Calculations on the F_O defect (site 4 of 6) in ZrW2O8 (space group #31) (site fraction 1/32) with r2SCAN+rVV10 (remark: doubtful: it includes the strain energy of another functional's geometry) yield a substitution energy of 0.00 eV.

With HSE06, we obtain for Cl substituting for Te in K2PtTe2 (space group C2/m) (1 in 14) (remark: doubtful: it includes the strain energy of another functional's geometry) a substitution energy of 0.43 eV.

Calculations on the Zn_In defect (site 1 of 4) in In4Al3As6Sb (space group #8) (site fraction 1/12) with r²SCAN yield a substitution energy of 0.65 eV.

With PBEsol+D3(BJ), we obtain for Zn substituting for Ga (site 1 of 2) in InCu3Ga4O8 (space group Pmm2) (1 in 8) (remark: doubtful: it includes the strain energy of another functional's geometry) a substitution energy of 1.37 eV.

Calculations on the Te_Se defect (next to 3 Pt) in HfPtS2Se2 (space group #156) (site fraction 1/8) with LDA (remark: doubtful: it includes the strain energy of another functional's geometry) yield a substitution energy of 0.39 eV.

With TM, we obtain for the Te_Ta defect (site 2 of 2) in 6R-TaS2 (site fraction 1/8) (remark: doubtful: it includes the strain energy of another functional's geometry) a substitution energy of 4.83 eV.

With PET-OMAD-S (machine-learned potential), we obtain for the In_Si defect (site 3 of 3) in Nb5Si3 (space group #69) (site fraction 1/12) a substitution energy of 3.06 eV.

Calculations on Si substituting for Ge in La3In4Ge (space group I4/mcm) (1 in 4) with HSE06 yield a substitution energy of 0.48 eV.

With WC, we obtain for the Mo_Ti defect in GdFeO3-type YTiO3 (site fraction 1/8) (remark: doubtful: it includes the strain energy of another functional's geometry) a substitution energy of 4.20 eV.

With r2SCAN+D3(BJ), we obtain for C substituting for N (next to 2 Ga and 2 In) in In2Ga2AlN5 (space group Cm) (1 in 25) a substitution energy of 3.38 eV.

Calculations on the Ir_Rh defect (11-fold site) in NbRh5Si (space group #123) (site fraction 1/20) with r²SCAN yield a substitution energy of 0.04 eV.

With PET-OMAD-S (machine-learned potential), we obtain for Cl substituting for S (next to 3 Ti) in TiMoS2Se2 (space group P3m1) (1 in 8) (remark: doubtful: it includes the strain energy of another functional's geometry) a substitution energy of -0.76 eV.

Calculations on the S_N defect (next to 1 Al, 3 Sc and 2 Y) in YSc4AlN6 (space group #8) (site fraction 1/12) with r²SCAN yield a substitution energy of 1.50 eV.

With BLYP, we obtain for the Ba_Sr defect in Sr2TiAlO6 (space group #225) (site fraction 1/8) (remark: doubtful: it includes the strain energy of another functional's geometry) a substitution energy of 0.64 eV.

With PBEsol, we obtain for Bi substituting for In (4-fold site) in In3S4 (space group I41/amd) (1 in 12) a substitution energy of 0.86 eV.

With PBEsol, we obtain for Sb substituting for Pt in L12 Fe3Pt (space group Pm-3m) (1 in 8) a substitution energy of 0.38 eV.

With OFR2, we obtain for the Sn_Bi defect in Au7Bi (space group #225) (site fraction 1/4) (remark: doubtful: it includes the strain energy of another functional's geometry) a substitution energy of -0.69 eV.

With SevenNet-0 (machine-learned potential), we obtain for the Ni_Cu defect (14-fold site) in Cu17In2 (space group #166) (site fraction 1/34) a substitution energy of 0.02 eV.

Calculations on the La_Mo defect in 2H-MoTe2 (space group #194) (site fraction 1/8) with vdW-DF-cx (remark: doubtful: it includes the strain energy of another functional's geometry) yield a substitution energy of 0.28 eV.

With PBEsol, we obtain for the Ga_Al defect in Nb3Al2C (space group #213) (site fraction 1/8) a substitution energy of -0.05 eV.

With PBEsol, we obtain for N substituting for O (6-fold site) in Ca6TaO8 (space group I4/mmm) (1 in 16) a substitution energy of 2.81 eV.

With PBEsol+D3, we obtain for the P_Te defect (next to 2 Cd and 2 Zn) in CdZn2SeTe2 (space group #8) (site fraction 1/12) (remark: doubtful: it includes the strain energy of another functional's geometry) a substitution energy of 0.94 eV.

With MS-PBEl, we obtain for In substituting for Zn (site 1 of 4) in BeZn7Te8 (space group Amm2) (1 in 14) (remark: doubtful: it includes the strain energy of another functional's geometry) a substitution energy of 1.27 eV.

Calculations on the S_Se defect in Sr5Se4Te (space group #87) (site fraction 1/16) with r²SCAN yield a substitution energy of -0.11 eV.

Calculations on the La_Ba defect in BaV3O8 (space group #11) (site fraction 1/4) with HSE06 (remark: doubtful: it includes the strain energy of another functional's geometry) yield a substitution energy of 0.18 eV.

With r²SCAN, we obtain for the K_Sc defect in monoclinic wolframite ScNbO4 (site fraction 1/8) a substitution energy of 10.21 eV.

With SOGGA, we obtain for In substituting for Pd (site 3 of 3) in Pd5Sn (space group C2/m) (1 in 30) a substitution energy of -0.53 eV.

Calculations on Cd substituting for Ca in Sr2CaAu2 (space group P4/mbm) (1 in 6) with LDA (remark: doubtful: it includes the strain energy of another functional's geometry) yield a substitution energy of 0.15 eV.

With MS0, we obtain for Mn substituting for Ge in beta-Ge3N4 (space group P63/m) (1 in 18) (remark: doubtful: it includes the strain energy of another functional's geometry) a substitution energy of 0.96 eV.

Calculations on K substituting for La (next to 2 As, 1 Sb and 3 Te) in La6Sb2AsTe3 (space group P-1) (1 in 18) with PET-MAD-S 1.6 (machine-learned potential) yield a substitution energy of 1.02 eV.

With r2SCAN+rVV10+SOC, we obtain for the Pb_Ti defect (next to 10 Pd and 4 Ti) in Ti3Pd5 (space group #123) (site fraction 1/12) (remark: doubtful: it includes the strain energy of another functional's geometry) a substitution energy of 1.61 eV.

Calculations on Pb substituting for Sb in Zr5FeSb3 (space group P63/mcm) (1 in 12) with HSE06 (remark: doubtful: it includes the strain energy of another functional's geometry) yield a substitution energy of 1.50 eV.